Computed values

Calculations on aluminum-site germanium adjacent to nitrogen-site sulfur in 2H-AlN (ground-state structure at each charge state q) with r2SCAN meta-GGA (remark: the pair may not be bound; not checked against measurements) yield a lowest principal value of the elastic dipole (positive if it expands the crystal) (charge +2, Fermi level at the valence band top) of 11.2 eV, a middle principal value of the elastic dipole (positive if it expands the crystal) (charge +2, Fermi level at the valence band top) of 11.5 eV and a highest principal value of the elastic dipole (positive if it expands the crystal) (charge +2, Fermi level at the valence band top) of 28.6 eV.

Calculations on a (10-11) slab of rhombohedral Bi (R-3m) (A7-type, 18.7 Å thick slab, stepped surface, 2D cell a = 9.06 Å, b = 9.80 Å, γ = 62°, one of its two faces, the Bi atom at a depth of 1.41 Å below the topmost atom) with r2SCAN meta-GGA (remark: may depend on the slab's thickness) yield a Bader charge of 0.00 e and a shortest Bi-Bi distance of 3.044 Å.

Calculations on the band of the antisymmetric Hf-O stretch of OH bonded to two Hf (the lower in wavenumber of 2 such; one mode per cell) at the reacting site before the step O-HfCl3* + H2O → O-HfCl2(OH)* + HCl (earlier: HfCl4 binds at O-H and loses Cl as HCl) on amorphous HfO2 surface model (OH coverage = 6.7 nm⁻²) (supercell cross-section 1.2 nm²) with DFT (PBEsol) (remark: not checked against measurements; one small patch, and a learned potential made the glass) yield an infrared intensity (per cell, field normal to the surface) of 18 km/mol.

Calculations on a surface Pd atom (bonded to 9 Pd, and to C of the adsorbate; 0.2 Å above the adsorbate-free surface's top heavy atom; one of 2 alike) beside reacted InMe3 (split into CH3In (on Pd) and 2 × CH3 (on Pd)) on adsorbate-free Pd (111) facet (at a coverage of 0.95/nm²) with PBEsol ΔSCF on r2SCAN+rVV10 geometries (remark: its lab check passed, but had no case like this; other products may be lower) yield a core-level Pd 3d5/2 binding energy (from the Fermi level, calibrated to one measured line) of 335.74 eV and a core-level Pd 3d5/2 binding-energy shift (relative to the substrate's own line) of 0.65 eV.

With rev-vdW-DF2, we obtain for HCOOH adsorbed on Ru(10-15) precovered with 1.8 (Cp) per nm² (1.69 nm² cell) (remark: this method missed its lab check on clean surfaces; an adsorbed state may be short-lived; the clean surface's cell may differ in width) a change in adsorption energy from the clean surface (positive if weaker) of 0.12 eV.

With harmonic transition-state theory on RPBE//rev-vdW-DF2, we obtain for MoO2I2(ads) → MoO2I(ads) + I(ads) on Mo(321) at a Si precoverage of 5.4 nm⁻² (cell cross-section 1.11 nm^2) (remark: it may split as it lands; may be too fast, as any rise to the separated fragments isn't counted) a log10 of the forward rate constant in s⁻¹ (200 °C) of 9.1, a log10 of the forward rate constant in s⁻¹ (300 °C) of 9.7 and a log10 of the forward rate constant in s⁻¹ (400 °C) of 10.1.

Calculations on an O atom (neighbours Ga at 1.81 Å (which has 4 O), Ga at 1.91 Å (5 O), Zn at 1.99 Å (4 O)) in amorphous gallium-zinc oxide (2:1 Ga:Zn) (non-defective cell, melt-quench realization 4, spectrum broadened by 1 eV, photon energies calibrated using the experimental ZnO peak) with r2SCAN with half a core hole (remark: such values missed their lab check; a learned potential made the glass) yield an onset of the O K-edge absorption (where the cross-section reaches 0.25 Mb) of 532.52 eV, a centroid of the O K-edge absorption (over 528 to 548 eV) of 539.38 eV, a peak energy of the O K-edge absorption (1st of 4 peaks) of 535.7 eV, a peak energy of the O K-edge absorption (2nd of 4 peaks) of 538.3 eV, a peak energy of the O K-edge absorption (3rd of 4 peaks) of 542.1 eV and a peak energy of the O K-edge absorption (4th of 4 peaks) of 543.7 eV.

Calculations on indium-site magnesium adjacent to a phosphorus antisite on the indium site in zincblende InP (charge -1, C1 symmetry, local vibrational mode: the 12th highest of 14 found about its light atoms, in a phonon gap) with r2SCAN meta-GGA (remark: its lab check passed, but had no case like this; further local modes may be missing) yield a harmonic wavenumber of 210 cm-1 and a harmonic wavenumber (²⁶Mg in place of ²⁴Mg at the defect's Mg) of 208 cm-1.

With optB88-vdW//rev-vdW-DF2, we obtain for the dissociation of adsorbed Ir(CH2CHCH2)3 into adsorbed Ir(CH2CHCH2)2(CH2CCH2) and H on H-precovered Ir(211) (5.5 H atoms per nm²) (cell cross-section 1.82 nm^2) (remark: the same calculation in rev-vdW-DF2 missed its lab check on clean surfaces' barriers; any barrier to entering the layer is left out) an energy of the transition state relative to the gas-phase reactant of -2.71 eV.

Calculations on an O atom (bonded to 2 In and 1 Ga; 2.93 Å from the defect) at an O vacancy (charge +2; the missing O was bonded to 2 In and 2 Ga; nearest metals Ga at 2.0 Å, Ga at 2.1 Å, In at 2.6 Å, In at 2.7 Å and In at 3.6 Å) in amorphous In-Ga oxide (In:Ga = 3:1) with r2SCAN meta-GGA (remark: such values missed their lab check; a learned potential made the glass) yield a quadrupole coupling C_Q of ¹⁷O of 5.93 MHz and a field-gradient asymmetry η of 0.54.

Calculations on silicon-site aluminum adjacent to zirconium-site yttrium in zircon-type ZrSiO4 (charge -1, spin 1/2, about Cs symmetry, nucleus: Si with 4 O at 1.62 to 1.63 Å, 3.41 Å from the atom with the most spin) with HSE06 hybrid DFT (remark: the isotropic part lacks core polarization) yield a principal ²⁹Si hyperfine value (smallest in size) of 0.12 MHz, a principal ²⁹Si hyperfine value (middle in size) of 0.98 MHz and a principal ²⁹Si hyperfine value (largest in size) of 1.11 MHz.

With r2SCAN+rVV10, we obtain for a C atom (in C4H10AlO; bonded to H, O and 2 C) of the adsorbed product of the step AlMe2(OiPr) → AlMe(OiPr)* + Me* on pristine TiN(100) (at a coverage of 0.86/nm²) (remark: the program warned about the relaxation's electronic state; the product may have lower forms) a bond length C-H of 1.10 Å, a bond length C-O of 1.42 Å, a bond length C-C of 1.52 Å and a height above the adsorbate-free surface's top heavy atom of 3.0 Å.

Calculations on gaseous AsH2(CF3) (name: (trifluoromethyl)arsine) with binary-encounter-Bethe (BEB) theory on G0W0 levels//ωB97X-D3(BJ) (remark: not checked against measurements) yield an electron energy at the peak of the ionization cross section of 92 eV.

With DD-RSH-CAM, we obtain for hafnium-site manganese in Hf1 O4 Zr1 (P-1) (ordered alloy) (remark: less sure for a partly filled d or f shell; this method missed its lab check) a transition level above valence band (+1/0) of 1.43 eV, a transition level below conduction band (+1/0) of 5.10 eV, a transition level above valence band (0/-1) of 1.77 eV, a transition level below conduction band (0/-1) of 4.76 eV, a transition level above valence band (-1/-2) of 2.98 eV and a transition level below conduction band (-1/-2) of 3.54 eV.

With r2SCAN meta-GGA, we obtain for indium-site hafnium adjacent to an oxygen-site vacancy in bixbyite In2O3 (Ia-3) (In site, CN = 6 (O), d_avg = 2.19 Å, M = 0 μB (q = +3), 1 μB (q = +2)) (remark: the pair isn't bound at some charges; the host also self-traps holes; such barriers missed their lab check, and real ones can be far lower) a classical capture barrier from the configuration-coordinate curves (hole capture at charge +2) of 0.22 eV.

With HSE06-D3(BJ)//r2SCAN+rVV10 with a ωB97M-V cluster correction, we obtain for the etch step (*Si)2(*SiCl)SiCl + ClF(g) → (*Si)2SiClF + *SiCl2 (ClF breaking the Si-Si dimer bond) on silicon (100) surface in the 2×1 reconstruction with one chlorine atom at each end of every dimer (supercell cross-section 1.18 nm²) (remark: r2SCAN+rVV10 missed its lab check on barriers; a lower path may exist; for an etchant aimed at that atom, though a free one may go elsewhere) an activation barrier (from the adsorbed state) of 0.65 eV, a transition-state energy (relative to the separated reactants) of 0.54 eV and an overall barrier (largest rise from any state to a later one) of 0.65 eV.